| Formula | System | Theory | Remark | Result |
|---|---|---|---|---|
| Y,Ti-codoped polar orthorhombic (Pca2_1) ZrO₂ with Y on 12.5% and Ti on 6.25% of the cation sites and compensating vacancies on 3.12% of the O sites | 0 GPa, Zr₂₆Y₄Ti₂O₆₂ quasirandom supercell, single configuration | HSE06 on r2SCAN+rVV10 geometries | not checked against measurements; the polar phase is strongly distorted | computed band gap (counting any defect levels) 4.6 eV |
| perovskite BaTiO3 with 2 interstitial H and 1 Ba vacancy in 8 formula units | lowest arrangement found, stress-free, space group P1 | DFT (LDA) | not checked against measurements | computed band gap 2.1 eV |
| 180° polarization domain wall on (213̄0) in wurtzite-structure InN | IDB* inversion domain boundary, kinks every 2½ unit cells, wall step by motion of these kinks, biaxial strain of -2% normal to the c axis | HSE06 on r2SCAN+rVV10 geometries | not checked against measurements; small changes of the gap are unreliable | computed band gap (of a single domain, on the supercell's k-mesh) 0.7 eV; computed band gap (with the walls, on the supercell's k-mesh) 0.8 eV; valence band edge relative to a single domain's 0.00 eV; conduction band edge relative to a single domain's 0.05 eV |
| zb-GaN:Mg,Hf with Mg on 16.7% and Hf on 16.7% of cation sites | 0 GPa, Ga₃₂Mg₈Hf₈N₄₈ quasirandom supercell, single configuration | DFT (LDA) | the same calculation in HSE06 missed its lab check | computed band gap (counting any defect levels) 2.0 eV |
| polar orthorhombic (Pca21) HfO₂ with Co on 9.38% of the cation sites and compensating vacancies on 4.69% of the O sites | 0 GPa, Hf₂₉Co₃O₆₁ quasirandom supercell, single configuration | HSE06 on r2SCAN+rVV10 geometries | not checked against measurements | computed band gap (counting any defect levels) 3.8 eV |
| wz-AlN:Mg,Ti with 4.17% Mg and 4.17% Ti as percentages of all cation sites | 0 GPa, Al₄₄Mg₂Ti₂N₄₈ quasirandom supercell, single configuration | hybrid DFT (HSE06) | this method missed its lab check | computed band gap (counting any defect levels) 4.5 eV |
| wz-AlN:Ga,Gd with 8.33% Ga and 8.33% Gd as percentages of all cation sites | 0 GPa, Al₄₀Ga₄Gd₄N₄₈ quasirandom supercell, single configuration | hybrid DFT (HSE06) | this method missed its lab check; 4f levels left out | computed band gap (counting any defect levels) 4.5 eV |
| monoclinic ZrO₂, space group P21/c, doped with neodymium (18.8% of cation sites) and containing 4.69% compensating oxygen vacancies | 0 GPa, Zr₂₆Nd₆O₆₁ quasirandom supercell, single configuration | HSE06 on r2SCAN+rVV10 geometries | not checked against measurements; 4f levels left out | computed band gap (counting any defect levels) 5.3 eV |